Simulation summary

orthorhombic Ga2Ca2O2Se3 (Pnma)
functional: r²SCAN
magnetic moment: 0.00 μB/atom